Relaxed structures from a DFT study of these cases:
- an O vacancy with added F near the interface of SiO2 on the polar faces of Al0.25Ga0.75N
- an O vacancy near the interface of SiO2 on the polar faces of Al0.25Ga0.75N

They can include metastable forms and reference structures, such as a clean host or a free molecule. Learned potentials proposed many of the starting structures, and made any amorphous part.

A periodic cell (Al20FGa59H6N75O73Si33, net moment 1 μB), relaxed in HSE06:
267
Lattice="11.4786 0 0 -0.4415 11.4701 0 0.8757 -0.6175 24.9292" pbc="T T T"
N 8.465 7.235 0.484
N 2.291 8.814 0.475
N 9.414 4.188 0.691
N 3.311 5.715 0.728
N 0.162 6.443 0.72
N 5.398 7.958 0.715
N 1.037 3.386 0.846
N 6.249 4.936 0.77
N 7.735 10.374 0.829
N 4.597 11.067 0.768
N 1.888 0.385 0.87
N 10.383 1.14 0.9
N 7.223 1.926 0.879
N 4.118 2.661 0.859
N 10.706 9.565 0.85
Ga 10.277 7.714 1.232
Ga 8.043 5.446 1.258
Ga 1.923 7.021 1.288
Ga 7.195 8.559 1.312
Ga 4.069 9.299 1.284
Al 1.022 10.047 1.272
Ga 6.771 0.117 1.398
Ga 3.711 0.841 1.369
Al 0.606 1.635 1.435
Ga 9.02 2.406 1.384
Ga 2.8 3.959 1.399
Ga 11.166 4.696 1.358
Al 5.019 6.202 1.397
Al 9.451 10.872 1.412
Ga 5.886 3.181 1.46
N 8.034 5.463 3.244
N 10.265 7.721 3.213
N 1.088 9.979 3.203
N 6.768 0.107 3.342
N 3.707 0.875 3.325
N 0.622 1.644 3.308
N 8.972 2.417 3.335
N 2.812 3.998 3.339
N 11.172 4.693 3.295
N 5.002 6.232 3.291
N 1.967 7.011 3.268
N 7.149 8.504 3.263
N 4.091 9.227 3.271
N 9.427 10.805 3.293
N 5.892 3.218 3.383
Ga 1.932 0.326 3.882
Ga 10.317 1.131 3.915
Ga 1.034 3.433 3.936
Ga 9.389 4.216 3.921
Al 6.314 4.982 3.913
Al 3.258 5.749 3.91
Ga 0.156 6.486 3.879
Ga 8.503 7.236 3.896
Al 5.417 7.998 3.886
Al 2.367 8.759 3.9
Ga 10.765 9.509 3.851
Ga 7.652 10.29 3.927
Ga 4.562 11.033 3.932
Ga 7.204 1.897 3.963
Ga 4.118 2.668 3.958
N 1.927 0.341 5.829
N 6.32 4.975 5.812
N 3.227 5.755 5.813
N 8.514 7.252 5.849
N 5.411 8.029 5.793
N 2.392 8.74 5.824
N 10.762 9.517 5.804
N 10.311 1.117 5.854
N 7.184 1.852 5.901
N 4.111 2.657 5.895
N 0.994 3.445 5.87
N 9.435 4.219 5.869
N 0.178 6.455 5.853
N 7.616 10.314 5.883
N 4.588 11.014 5.897
Al 11.179 4.697 6.446
Al 1.921 6.981 6.424
Ga 9.424 10.787 6.445
Al 6.758 0.096 6.481
Ga 3.689 0.846 6.479
Ga 0.607 1.626 6.466
Ga 8.975 2.402 6.452
Ga 5.892 3.194 6.495
Ga 2.774 3.961 6.46
Ga 8.073 5.468 6.513
Ga 5.007 6.248 6.502
Ga 10.294 7.748 6.455
Ga 7.169 8.512 6.503
Al 4.135 9.258 6.454
Ga 1.042 10.033 6.452
N 11.179 4.664 8.332
N 1.926 6.957 8.327
N 6.755 0.111 8.38
N 3.665 0.886 8.438
N 0.641 1.578 8.41
N 8.971 2.385 8.372
N 5.861 3.229 8.449
N 2.806 3.919 8.395
N 10.269 7.77 8.402
N 4.174 9.23 8.368
N 1.057 10.091 8.417
N 9.431 10.768 8.382
N 8.029 5.443 8.468
N 5.057 6.244 8.498
N 7.128 8.482 8.468
Al 4.112 2.677 8.944
Ga 0.111 6.461 8.929
Ga 2.375 8.76 8.907
Al 1.946 0.367 9.035
Ga 10.302 1.103 8.967
Ga 7.204 1.91 9.024
Ga 1.028 3.389 9.032
Ga 9.41 4.164 9.013
Ga 3.275 5.682 9.033
Ga 7.651 10.285 9
Ga 4.558 11.04 9.022
Al 6.316 4.952 9.142
Ga 8.507 7.238 9.104
Ga 10.767 9.536 9.068
Al 5.417 8.005 9.153
N 4.083 2.721 10.785
N 2.352 8.685 10.842
N 10.294 1.114 10.87
N 9.43 4.101 10.924
N 0.148 6.484 10.851
N 7.686 10.29 10.919
N 1.981 0.378 10.987
N 7.251 1.911 10.974
N 0.99 3.303 10.978
N 3.2 5.72 11.02
N 8.528 7.239 11.046
N 4.526 11.016 11.016
N 6.311 4.928 11.107
N 5.337 8.072 11.149
N 10.816 9.574 11.067
Al 1.869 6.949 11.162
Ga 6.788 0.111 11.527
Ga 3.787 0.987 11.468
Al 0.541 1.534 11.547
Al 9.02 2.365 11.55
Ga 11.195 4.669 11.511
Ga 1.163 10.04 11.547
Ga 9.426 10.83 11.531
Ga 5.818 3.076 11.587
Ga 2.742 3.888 11.656
Ga 8.162 5.402 11.666
Ga 10.326 7.733 11.73
Ga 7.213 8.541 11.684
Al 3.933 9.324 11.656
Ga 4.968 6.21 11.813
O 5.09 2.005 13.049
O 2.688 9.684 13.11
O 11.713 0.932 13.159
O 9.324 2.129 13.239
H 2.797 3.784 13.181
O 11.402 5.145 13.244
H 10.544 7.846 13.248
O 6.945 -0.066 13.296
O 8.718 5.246 13.377
O 7.525 8.92 13.451
O 4.972 6.032 13.645
O 9.083 11.039 13.738
Si 10.304 1.076 13.948
Si 7.5 10.409 14.044
Si 10.108 5.23 14.183
Si 5.23 2.272 14.658
O 3.293 7.678 14.691
Si 3.024 9.256 14.689
O 6.408 3.406 14.795
O 4.404 10.044 14.887
Si 4.162 6.34 15.004
O 3.764 2.711 15.183
O 10.208 3.996 15.216
O 10.117 6.54 15.17
O 3.032 5.21 15.32
O 10.657 1.455 15.476
O 5.626 1.006 15.572
O 6.916 10.463 15.567
O 1.195 3.216 15.716
O 1.926 9.547 15.839
Si 5.369 10.904 15.85
Si 2.724 3.725 15.882
O 7.779 5.581 15.902
Si 11.103 2.94 16.009
Si 7.154 4.067 16.08
Si 8.976 6.654 16.288
O 5.082 6.561 16.364
O 8.671 8.251 16.521
O 10.971 9.611 16.644
O 8.181 3.013 16.74
O 5.966 4.252 17.169
Si 1.013 9.38 17.181
Si 9.52 9.372 17.341
O 4.831 10.536 17.331
O 2.995 3.731 17.459
O 10.661 3.041 17.574
O 8.677 10.735 17.591
Si 5.627 5.743 17.691
O 9.499 6.173 17.742
O 1.141 7.931 17.948
Si 9.108 2.959 18.076
O 1.45 10.549 18.243
O 6.957 6.26 18.514
O 8.907 1.567 18.842
Si 3.174 4.57 18.806
O 4.429 5.597 18.756
O 9.915 8.918 18.847
Si 5.378 -0.463 18.87
Si 8.501 0.021 18.904
Si 8.476 5.77 18.932
O 1.872 5.511 19.028
O 6.926 -0.133 19.058
O 4.554 0.918 19.104
O 8.644 4.161 19.07
Si 1.437 7.045 19.304
Si 1.684 -0.375 19.769
O 3.462 3.406 19.895
O 4.435 9.811 19.872
O 2.195 1.136 20.043
O 2.694 7.769 20.021
Si 3.67 1.824 20.133
O 11.168 10.945 20.142
Si 9.97 9.867 20.17
O 8.646 10.771 20.235
O 8.961 6.504 20.283
O 11.627 6.906 20.298
Si 3.247 9.099 20.74
F 6.858 2.364 20.795
O 2.047 10.17 20.811
Si 10.225 7.159 21.063
O 10.092 8.755 21.311
O 4.491 1.753 21.553
O 6.291 0 21.915
Si 6.058 1.672 21.963
O 3.6 8.717 22.279
O 10.09 6.551 22.587
O 5.402 4.226 23.217
O 1.623 7.21 23.2
O 11.52 4.292 23.253
O 5.971 8.783 23.304
O 10.271 1.967 23.394
O 6.708 2.11 23.351
O 8.863 4.248 23.413
O 2.803 4.63 23.377
O 7.35 6.345 23.399
O 1.687 0.779 23.501
O 4.659 6.63 23.548
O 8.629 8.412 23.543
O 10.132 10.491 23.543
O 7.922 -0.524 23.642
O 4.342 -0.102 23.62
Si 2.683 8.325 23.582
Ga 1.249 5.52 23.704
Si 8.923 6.832 23.674
Ga 5.624 10.528 23.689
Ga 11.364 0.614 23.846
Si 10.251 3.511 23.805
Ga 7.102 3.924 23.761
O 1.811 9.703 23.778
Si 4.238 5.079 23.857
Si 6.095 7.333 23.871
Si 2.805 -0.251 24.019
Si 8.691 9.956 23.977
H 8.045 1.261 24.785
H 5.073 2.04 24.769
H 1.946 2.756 24.752
H 11.56 9.035 24.76

A periodic cell (Al20FGa59H6N75O73Si33, charge -1), relaxed in HSE06:
267
Lattice="11.4786 0 0 -0.4415 11.4701 0 0.8757 -0.6175 24.9292" pbc="T T T"
N 8.476 7.209 0.49
N 2.297 8.813 0.486
N 9.422 4.176 0.699
N 3.314 5.716 0.731
N 0.17 6.438 0.729
N 5.413 7.946 0.716
N 4.621 11.053 0.736
N 6.249 4.915 0.764
N 1.862 0.371 0.911
N 10.382 1.134 0.93
N 7.231 1.928 0.89
N 4.121 2.663 0.859
N 1.039 3.38 0.856
N 10.724 9.549 0.872
N 7.782 10.33 0.885
Ga 8.038 5.425 1.246
Ga 10.281 7.703 1.234
Ga 6.784 0.096 1.337
Ga 3.727 0.82 1.289
Ga 1.934 7.022 1.286
Ga 7.205 8.535 1.321
Ga 4.091 9.31 1.254
Al 1.033 10.037 1.288
Ga 9.02 2.398 1.395
Ga 2.807 3.954 1.389
Ga 11.171 4.691 1.357
Al 5.029 6.191 1.383
Al 9.477 10.859 1.44
Al 0.605 1.632 1.453
Ga 5.885 3.168 1.462
N 8.039 5.454 3.245
N 10.271 7.714 3.223
N 1.095 9.967 3.221
N 6.781 0.1 3.324
N 3.715 0.868 3.299
N 0.626 1.644 3.327
N 8.978 2.412 3.35
N 2.816 3.994 3.339
N 11.176 4.689 3.3
N 5.008 6.223 3.289
N 1.973 7.006 3.275
N 7.156 8.488 3.276
N 4.1 9.218 3.266
N 9.445 10.799 3.321
N 5.897 3.21 3.39
Ga 1.949 0.323 3.864
Ga 10.324 1.129 3.921
Ga 7.206 1.881 3.95
Ga 4.12 2.652 3.939
Ga 1.042 3.432 3.934
Ga 9.393 4.212 3.919
Al 6.319 4.974 3.905
Al 3.266 5.743 3.901
Ga 0.165 6.482 3.876
Ga 8.508 7.225 3.895
Al 5.421 7.991 3.877
Al 2.381 8.753 3.896
Ga 10.777 9.499 3.859
Ga 7.656 10.285 3.912
Ga 4.572 11.031 3.897
N 1.934 0.337 5.824
N 6.325 4.971 5.811
N 3.233 5.752 5.812
N 5.416 8.023 5.792
N 2.399 8.735 5.827
N 10.768 9.51 5.815
N 10.316 1.115 5.864
N 7.188 1.847 5.899
N 4.113 2.652 5.888
N 0.998 3.444 5.873
N 9.441 4.217 5.873
N 0.184 6.452 5.857
N 8.52 7.246 5.854
N 7.621 10.309 5.881
N 4.595 11.01 5.886
Ga 8.977 2.399 6.445
Ga 2.781 3.957 6.45
Al 11.183 4.694 6.444
Al 1.927 6.978 6.419
Al 4.142 9.257 6.441
Ga 1.05 10.031 6.445
Ga 9.427 10.782 6.439
Al 6.761 0.091 6.468
Ga 3.697 0.84 6.464
Ga 0.615 1.622 6.457
Ga 5.895 3.188 6.48
Ga 8.077 5.463 6.509
Ga 5.012 6.245 6.493
Ga 10.3 7.742 6.454
Ga 7.174 8.51 6.494
N 11.181 4.663 8.333
N 1.93 6.956 8.329
N 6.758 0.109 8.374
N 3.669 0.883 8.432
N 0.646 1.577 8.408
N 8.974 2.385 8.37
N 5.863 3.229 8.442
N 2.809 3.917 8.39
N 10.272 7.768 8.405
N 4.178 9.23 8.363
N 1.061 10.09 8.416
N 9.434 10.766 8.382
N 8.032 5.443 8.468
N 5.061 6.244 8.495
N 7.131 8.481 8.465
Al 4.115 2.675 8.932
Ga 0.113 6.459 8.925
Ga 2.381 8.761 8.9
Al 1.949 0.366 9.027
Ga 10.305 1.102 8.957
Ga 7.205 1.909 9.014
Ga 1.031 3.387 9.026
Ga 9.412 4.163 9.008
Ga 3.279 5.679 9.024
Ga 7.653 10.284 8.993
Ga 4.562 11.039 9.011
Al 6.318 4.95 9.134
Ga 8.509 7.239 9.1
Al 5.421 8.005 9.146
Ga 10.772 9.535 9.062
N 4.084 2.721 10.774
N 0.151 6.485 10.85
N 2.355 8.687 10.839
N 10.294 1.115 10.863
N 9.431 4.103 10.922
N 7.688 10.292 10.916
N 1.981 0.38 10.983
N 7.252 1.913 10.966
N 0.989 3.303 10.975
N 3.202 5.72 11.013
N 8.528 7.243 11.045
N 4.528 11.017 11.01
N 6.312 4.93 11.101
Al 1.873 6.95 11.149
N 5.339 8.075 11.145
N 10.819 9.576 11.066
Ga 6.79 0.114 11.52
Ga 3.787 0.987 11.454
Al 0.54 1.533 11.542
Al 9.02 2.366 11.541
Ga 11.196 4.67 11.509
Ga 1.167 10.042 11.546
Ga 9.428 10.831 11.522
Ga 5.819 3.079 11.579
Ga 2.744 3.888 11.646
Ga 8.161 5.405 11.659
Ga 10.329 7.734 11.726
Ga 7.213 8.545 11.686
Al 3.935 9.328 11.653
Ga 4.969 6.214 11.805
O 5.093 2.021 13.042
O 2.686 9.699 13.108
O 11.704 0.925 13.152
O 9.322 2.131 13.231
H 2.798 3.783 13.171
O 11.393 5.15 13.242
H 10.541 7.849 13.245
O 6.939 -0.054 13.29
O 8.71 5.256 13.372
O 7.506 8.931 13.455
O 4.971 6.049 13.636
O 9.07 11.043 13.748
Si 10.297 1.075 13.945
Si 7.482 10.42 14.052
Si 10.099 5.238 14.181
Si 5.225 2.293 14.65
O 3.298 7.701 14.684
Si 3.017 9.278 14.693
O 6.402 3.429 14.787
O 4.387 10.078 14.901
Si 4.155 6.355 14.993
O 3.755 2.731 15.165
O 10.194 4 15.207
O 10.111 6.545 15.17
O 3.014 5.229 15.282
O 10.654 1.462 15.47
O 5.625 1.034 15.565
O 6.894 10.481 15.573
O 1.183 3.231 15.698
O 1.912 9.557 15.837
Si 2.712 3.746 15.86
O 7.773 5.592 15.896
Si 5.35 10.934 15.875
Si 11.094 2.949 16.003
Si 7.146 4.079 16.079
Si 8.969 6.665 16.29
O 5.07 6.563 16.355
O 8.669 8.263 16.517
O 10.965 9.623 16.645
O 8.171 3.022 16.734
O 5.956 4.261 17.163
Si 1.007 9.401 17.19
Si 9.515 9.384 17.346
O 4.799 10.595 17.349
O 2.987 3.768 17.43
O 10.65 3.053 17.565
O 8.675 10.746 17.594
Si 5.61 5.749 17.69
O 9.487 6.18 17.742
O 1.136 7.955 17.957
Si 9.096 2.963 18.074
O 1.44 10.575 18.242
O 6.944 6.267 18.504
O 4.411 5.61 18.749
O 8.907 1.572 18.837
Si 3.152 4.583 18.797
O 9.909 8.918 18.848
Si 5.368 -0.453 18.917
Si 8.494 0.027 18.916
Si 8.46 5.776 18.931
O 6.925 -0.135 19.037
O 1.852 5.53 19.003
O 8.63 4.167 19.062
O 4.533 0.909 19.187
Si 1.42 7.058 19.312
Si 1.688 -0.355 19.778
O 4.43 9.746 19.817
O 3.412 3.42 19.87
O 2.158 1.163 20.052
O 2.662 7.769 20.057
Si 3.642 1.848 20.199
Si 9.966 9.864 20.176
O 8.653 10.778 20.236
O 11.176 10.925 20.157
O 8.94 6.508 20.281
O 11.601 6.9 20.289
Si 3.257 9.104 20.744
F 6.78 2.303 20.82
O 2.077 10.198 20.805
Si 10.206 7.152 21.067
O 10.075 8.747 21.314
O 4.403 1.861 21.62
O 6.176 -0.053 21.866
Si 5.985 1.522 21.965
O 3.61 8.73 22.284
O 10.082 6.527 22.581
O 5.425 4.285 23.213
O 1.628 7.22 23.213
O 11.515 4.297 23.269
O 6.01 8.789 23.308
O 10.288 1.954 23.401
O 6.625 2.058 23.367
O 8.851 4.21 23.425
O 2.81 4.647 23.379
O 7.359 6.354 23.392
O 1.679 0.788 23.537
Ga 5.704 10.59 23.509
O 4.65 6.662 23.566
Si 2.697 8.333 23.59
O 8.673 8.4 23.57
O 10.2 10.443 23.602
Ga 7.085 3.823 23.737
Ga 1.254 5.525 23.709
Si 8.925 6.817 23.681
O 8.005 -0.528 23.775
O 4.339 -0.05 23.76
Si 10.252 3.497 23.811
O 1.822 9.71 23.784
Ga 11.366 0.599 23.873
Si 4.247 5.099 23.854
Si 6.11 7.342 23.865
Si 8.745 9.931 24.037
Si 2.799 -0.24 24.054
H 8.053 1.26 24.795
H 5.1 2.042 24.767
H 1.945 2.734 24.762
H 11.573 9.036 24.782

A periodic cell (Al20FGa59H6N75O73Si33, charge -1), relaxed in HSE06:
267
Lattice="11.4786 0 0 -0.4415 11.4701 0 0.8757 -0.6175 24.9292" pbc="T T T"
N 8.533 7.218 0.513
N 2.315 8.841 0.454
N 4.636 11.077 0.595
N 9.429 4.174 0.718
N 0.177 6.451 0.748
N 5.428 7.957 0.725
N 3.293 5.756 0.831
N 1.904 0.422 0.875
N 7.237 1.934 0.852
N 4.164 2.724 0.935
N 1.067 3.404 0.888
N 10.779 9.586 0.861
N 7.794 10.347 0.855
N 10.391 1.151 0.951
N 6.294 5.025 1.162
Ga 4.109 9.319 1.226
Ga 6.803 0.12 1.345
Ga 3.776 0.885 1.299
Ga 8.071 5.447 1.301
Ga 1.926 7.049 1.313
Ga 10.315 7.731 1.251
Ga 7.23 8.527 1.326
Al 1.078 10.077 1.294
Ga 9.02 2.417 1.421
Ga 11.175 4.702 1.373
Al 9.5 10.873 1.445
Al 0.616 1.666 1.472
Ga 5.939 3.248 1.451
Ga 2.825 3.988 1.477
Al 5.023 6.23 1.479
N 10.3 7.752 3.233
N 4.117 9.262 3.237
N 1.124 10.004 3.212
N 6.794 0.107 3.301
N 3.743 0.88 3.282
N 0.648 1.659 3.336
N 11.203 4.704 3.317
N 8.128 5.49 3.313
N 1.971 7.043 3.299
N 7.176 8.506 3.278
N 9.463 10.812 3.32
N 8.996 2.423 3.366
N 5.924 3.19 3.414
N 2.833 4.016 3.404
N 4.974 6.296 3.376
Al 6.343 5.002 3.792
Ga 1.976 0.348 3.875
Ga 10.342 1.142 3.929
Al 3.264 5.78 3.946
Ga 0.174 6.502 3.893
Ga 8.543 7.253 3.921
Al 5.434 8.031 3.899
Al 2.402 8.782 3.9
Ga 10.805 9.523 3.867
Ga 7.675 10.296 3.915
Ga 4.59 11.051 3.911
Ga 7.222 1.895 3.965
Ga 4.158 2.673 3.951
Ga 1.057 3.45 3.962
Ga 9.425 4.227 3.952
N 1.96 0.357 5.826
N 6.346 4.99 5.77
N 3.238 5.772 5.846
N 5.436 8.061 5.806
N 2.421 8.758 5.83
N 10.795 9.53 5.819
N 10.341 1.125 5.869
N 7.214 1.853 5.909
N 4.132 2.664 5.898
N 1.012 3.456 5.894
N 9.467 4.222 5.899
N 0.199 6.468 5.872
N 8.544 7.276 5.874
N 7.642 10.33 5.878
N 4.616 11.03 5.885
Al 1.94 7 6.434
Ga 9.449 10.796 6.443
Al 6.783 0.106 6.478
Ga 3.72 0.859 6.475
Ga 0.636 1.635 6.469
Ga 9 2.408 6.454
Ga 5.921 3.218 6.457
Ga 2.799 3.97 6.456
Al 11.203 4.709 6.462
Ga 8.086 5.476 6.488
Ga 5.04 6.257 6.466
Ga 10.322 7.762 6.466
Ga 7.194 8.53 6.502
Al 4.161 9.278 6.454
Ga 1.074 10.053 6.453
N 11.203 4.677 8.347
N 1.944 6.974 8.34
N 6.776 0.117 8.378
N 3.69 0.894 8.433
N 0.668 1.586 8.417
N 8.995 2.391 8.376
N 5.885 3.241 8.428
N 2.826 3.927 8.394
N 10.296 7.783 8.414
N 4.196 9.246 8.367
N 1.082 10.108 8.421
N 9.456 10.776 8.383
N 8.052 5.453 8.457
N 5.082 6.256 8.482
N 7.152 8.494 8.468
Al 4.138 2.687 8.923
Ga 0.131 6.471 8.937
Ga 2.399 8.777 8.903
Al 1.975 0.38 9.04
Ga 10.328 1.11 8.96
Ga 7.222 1.922 9.004
Ga 1.051 3.399 9.03
Ga 9.429 4.175 9.003
Ga 3.302 5.692 9.011
Ga 7.675 10.294 8.991
Ga 4.578 11.052 9.017
Al 6.338 4.962 9.116
Ga 8.529 7.245 9.091
Al 5.439 8.014 9.135
Ga 10.795 9.547 9.069
N 4.105 2.73 10.762
N 2.375 8.696 10.836
N 10.316 1.118 10.863
N 9.449 4.107 10.918
N 0.172 6.491 10.864
N 7.709 10.295 10.909
N 2.01 0.391 10.994
N 7.268 1.917 10.96
N 1.007 3.311 10.978
N 3.222 5.727 11.001
N 8.552 7.242 11.035
N 4.545 11.024 11.007
N 6.33 4.934 11.083
Al 1.896 6.959 11.138
N 5.356 8.078 11.132
N 10.844 9.58 11.071
Ga 6.807 0.115 11.502
Ga 3.821 1.005 11.486
Al 0.564 1.54 11.54
Al 9.037 2.37 11.53
Ga 11.211 4.675 11.512
Ga 9.448 10.832 11.518
Ga 5.836 3.084 11.554
Ga 2.766 3.897 11.629
Ga 8.174 5.407 11.646
Al 3.957 9.333 11.639
Ga 1.191 10.052 11.552
Ga 10.347 7.739 11.732
Ga 7.232 8.54 11.658
Ga 4.988 6.215 11.783
O 5.073 1.965 13.011
O 2.692 9.699 13.1
O 11.722 0.934 13.15
O 9.321 2.118 13.221
H 2.827 3.782 13.152
O 6.946 -0.076 13.272
O 11.376 5.136 13.253
H 10.541 7.848 13.254
O 8.69 5.239 13.367
O 7.532 8.907 13.427
O 4.995 6.024 13.61
O 9.09 11.026 13.699
Si 10.304 1.063 13.921
Si 7.507 10.398 14.008
Si 10.074 5.214 14.182
Si 5.201 2.232 14.624
O 3.288 7.655 14.639
Si 3.002 9.23 14.671
O 6.378 3.366 14.77
O 4.382 10.008 14.913
Si 4.155 6.314 14.952
O 3.728 2.67 15.127
O 10.161 3.965 15.199
O 3.01 5.184 15.209
O 10.077 6.51 15.185
O 5.598 0.972 15.54
O 10.635 1.421 15.457
O 6.928 10.452 15.528
O 1.156 3.198 15.637
Si 2.687 3.71 15.789
O 1.854 9.477 15.785
Si 5.382 10.877 15.833
O 7.748 5.519 15.893
Si 11.075 2.912 15.977
Si 7.121 4.008 16.07
O 5.055 6.508 16.325
Si 8.927 6.606 16.3
O 8.596 8.201 16.518
O 10.885 9.571 16.624
O 8.144 2.941 16.718
O 5.925 4.198 17.149
Si 0.935 9.303 17.128
Si 9.44 9.322 17.341
O 4.931 10.507 17.328
O 2.947 3.754 17.359
O 10.641 2.993 17.542
O 8.578 10.671 17.621
Si 5.587 5.694 17.665
O 9.443 6.135 17.754
O 1.044 7.849 17.879
Si 9.088 2.9 18.049
O 1.407 10.441 18.195
O 6.911 6.205 18.489
Si 3.111 4.557 18.728
O 4.365 5.581 18.704
O 8.899 1.518 18.84
O 9.852 8.85 18.836
Si 8.457 -0.018 18.949
Si 8.416 5.702 18.942
Si 4.926 10.954 18.878
O 4.457 0.821 19.036
O 8.629 4.1 19.027
O 1.809 5.483 18.975
O 6.883 -0.1 19.177
Si 1.359 7.009 19.262
Si 1.662 -0.449 19.708
O 4.434 9.666 19.749
O 2.046 1.112 19.837
O 3.368 3.357 19.764
Si 3.53 1.771 19.988
O 2.583 7.777 19.975
O 11.175 10.798 20.147
Si 9.934 9.779 20.169
O 8.907 6.437 20.284
O 11.565 6.844 20.269
O 8.643 10.726 20.254
Si 3.26 9.055 20.698
O 2.143 10.227 20.767
Si 10.174 7.072 21.061
F 6.908 4.191 21.193
O 10.034 8.668 21.31
O 4.208 1.724 21.436
O 5.639 -0.46 22.076
O 3.612 8.574 22.213
Si 5.192 1.02 22.477
O 10.087 6.442 22.576
Ga 7.017 3.587 22.843
O 6.492 1.807 22.973
O 6.122 8.585 23.204
O 11.456 4.311 23.322
O 1.563 7.285 23.289
O 10.248 1.93 23.394
O 2.813 4.652 23.445
O 7.448 6.256 23.445
O 1.577 0.87 23.517
O 8.711 4.002 23.497
O 4.76 6.485 23.539
Ga 6.011 10.328 23.531
O 8.185 -0.583 23.558
Si 2.703 8.364 23.559
O 8.757 8.351 23.577
O 10.338 10.375 23.638
O 4.159 0.661 23.745
O 5.421 3.98 23.672
Ga 1.24 5.534 23.731
Si 8.978 6.769 23.711
O 2.053 9.865 23.666
Si 10.19 3.468 23.834
Ga 11.312 0.607 23.904
Si 6.18 7.185 23.882
Si 2.75 -0.055 24.049
Si 4.269 4.998 23.98
Si 8.87 9.873 24.016
H 8.104 1.303 24.757
H 1.987 2.783 24.795
H 11.595 9.061 24.771
H 5.084 2.228 24.854
